Calculated properties

Sr2GeO4 (#33), Co interstitial (Co_i) / the study of a defect (r2SCAN, against HSE06's band edges) / defect's formation energy in mid-gap, under the growth that favours it: 2.21 eV / interstitial's formation energy in mid-gap, from its element: 2.21 eV
LiMgPdSn(110) (#216) / r2SCAN / work function: 3.52 eV